Crystal	Case	Method	Remark	Specific surface energy (mean of both faces, relative to the crystal and free HF and H2O at 0 K) [J/m^2]	Energy with respect to the bulk monoclinic (P21/c) phase and isolated HF and H₂O molecules at 0 K [meV per cation]	Parent bulk phase energy with the monoclinic (P21/c) bulk set to zero [meV per cation]	Substitution energy per O replaced with 2 F, relative to the clean slab, with HF as reactant and H₂O as by-product (negative if exothermic) [eV]	Absolute electrostatic potential energy difference between the vacuum regions on either side of the slab [eV]
Pca2_1 HfO₂ (100) slab in vacuum (6 cation layers)	polar along c, each face carrying 2 × 2 F in place of 2 O per 25 Å²	LDA on r²SCAN+rVV10 geometries	not checked against measurements	-1.1	-252.2	48.6	-2.410	0.00